Calculated properties

Calculations on two-layer GePSe with r2SCAN+rVV10 yield a normal interface stiffness (K_nn) of 42.4 GPa/nm, an interlayer shear stiffness of 19.6 GPa/nm and an interlayer gap d_gap (nucleus to nucleus) of 2.58 Å.